First-principles data

formula; case; theory; remark; result
defect complex V_O + 2 H near the heterointerface of an amorphous Al2O3 film on amorphous InGaZn4O7; 0.2 Å into the a-Al2O3 from interface 1; DFT-r2SCAN; "one site in one model; one charge is only metastable; its depth differs with its charge; the same calculation in HSE06 missed its lab check"; "trap energy ET − EV for the +2/+1 transition, with respect to the a-InGaZn4O7 valence band 3.89 eV; trap energy ET − EV for the +2/0 transition, with respect to the a-InGaZn4O7 valence band 2.00 eV"
an O vacancy near the interface of amorphous HfO2 on amorphous InGaZn4O7; 2.7 Å into the amorphous InGaZn4O7 from interface 1, at a site bonded to 1 Ga + 3 Zn; TASK; "one site in one model; a metastable level in HSE06; the glass itself may hold the carrier; the same calculation in HSE06 missed its lab check"; trap energy ET − EV for the +1/0 transition, with respect to the a-InGaZn4O7 valence band 1.30 eV